crystal, symmetry, case, functional, remark, result
Ru(0001) (clean surface), -, "inhibitor layer of dichlorodimethylsilane (bound by SiMe2Cl2 → SiC2H5Cl2* + ½ H2), A = 1.57 nm², θ = 0.6 molecules nm⁻²", r2SCAN+rVV10, -, "vacuum level relative to the Fermi level, E_vac − E_F 4.28 eV"
amorphous SiO2 with 4.1 OH per nm², -, "reaction [C5H13O2Si]* + Ru(PhEt)(Et-chd) → [C5H13O2Si]Ru(PhEt)* + Et-chd (Ru(PhEt)(Et-chd) = (1-ethyl-1,4-cyclohexadiene)(ethylbenzene)ruthenium) at a full inhibitor layer of trimethoxy(propyl)silane (bound by Si(nPr)(OMe)3 + H* → SiC5H13O2* + CH4O; 2.8 per nm²), less one molecule per cell,, 1.45 nm² cell, gas at 10 Pa", transition-state theory on rev-vdW-DF2//r2SCAN+rVV10, "not checked against measurements; from a constrained structure, not a true saddle; one patch of a glass that a learned potential made; the constraint may raise the top; the products lie above the transition state; the separated products may be too high; the slab has a lower form; with estimated vibrations", "base-10 logarithm of the per-site net rate in s⁻¹ at 150 °C, assuming no competing reactions -30.8; base-10 logarithm of the per-site net rate in s⁻¹ at 250 °C, assuming no competing reactions -25.3; base-10 logarithm of the per-site net rate in s⁻¹ at 350 °C, assuming no competing reactions -21.6"
ZnGaInO4, "P2/m, monoclinic", "F_i, cation-ordered structure, lowest-energy configuration for each charge state", HSE06, the same atoms are lower as another defect; the supercell may bias an open shell's anisotropy; not checked against measurements, "defect level E(+1/0) − E_v, hydrostatic strain with ΔV/V₀ = -1.5% 0.413 eV; defect level E(+1/0) − E_v, hydrostatic strain with ΔV/V₀ = +1.5% 0.494 eV; (+1/0) charge transition level above the VBM at -2% biaxial strain in the (001) plane 0.486 eV; (+1/0) charge transition level above the VBM at +2% biaxial strain in the (001) plane 0.406 eV; ε(+1/0) − E_VBM under [100] uniaxial stress at -1% strain 0.448 eV; ε(+1/0) − E_VBM under [100] uniaxial stress at +1% strain 0.465 eV"